rev-vdW-DF2 run on CH3NH2* → CH3NH* + H* on the Ni/Si-terminated NiSi(010) surface (lattice parameters b < a < c) finished: N-H bond length in the transition state (breaking bond) = 1.46 Å, absolute value of the transition-state imaginary frequency, frozen slab = 1171 1/cm, q_Bader(ads) at the TS = -0.61 e, ΔZPE‡ (forward) = -0.20 eV
rev-vdW-DF2 run on reaction Mo(N(CH3)2)3(NH2)* → Mo(N(CH3)2)3(NH)* + H* on Mo/N-terminated β-Mo2N(001) finished: N-H bond length in the transition state (breaking bond) = 1.39 Å, absolute value of the transition-state imaginary frequency, frozen slab = 1278 1/cm, q_Bader(ads) at the TS = -0.88 e, ΔZPE‡ (forward) = -0.20 eV